Zn₂CdTe₃ (space group P3m1, No. 156), neutral antisite Zn on the Cd sublattice, periodic cell with 24 atoms by r²SCAN => computed max. energy gap near EF 1.385 eV, computed energy of the lowest unoccupied state relative to the highest occupied state 1.385 eV